DFT results

Compound	Space group	System	Method	Remark	Work function [eV]	experimental value
CeCu2Si2	I4/mmm	(100) surface, 4.0 Å film	DFT-LDA	-	4.08	-
Mg3Pd4Al2	P-3m1	(0001) surface, 8.4 Å film	r²SCAN	-	3.27	-
intermetallic Hf2Nb2Zn(110)	I4/mmm, no. 139	7.0 Å film	r²SCAN	-	4.41	-
PuOI	P4/nmm, no. 129	two-dimensional (2D) nanosheet, 1 layer	rev-vdW-DF2+SOC	doubtful	4.55	-
hcp Ru(10-11)	P63/mmc, no. 194	10.2 Å film	HSEsol	-	5.10	Ru (P63/mmc): work function = 4.8 eV (approximate)
intermetallic Sc4PdCu2Ga(10-10)	R-3m, no. 166	4.0 Å film	r²SCAN	-	3.31	-
titanium palladium nickel germanide TiPd4Ni3Ge4	P-42m, no. 111	(001) face, 6.4 Å film	GGA-PBEsol	-	4.67	-
bismuth selenide Bi5Se8	F-43m, no. 216	(001) face, 11.9 Å film	HSE	-	5.41	-
intermetallic CaPtGa2(001)	Cmcm, no. 63	13.8 Å film	GGA-PBEsol	-	4.16	-
iron arsenide FeAs4	C2/m, no. 12	(110) face, 10.5 Å film	DFT-LDA	-	4.96	-
intermetallic Zr5RuCo4(110)	P4/mmm, no. 123	9.0 Å film	HSEsol	doubtful	4.07	-
intermetallic CaMgGa2Al	-	film with its surfaces parallel to the (100) planes, about 11 Å thick, with Ge for the outermost Al	DFT-LDA	-	3.91	-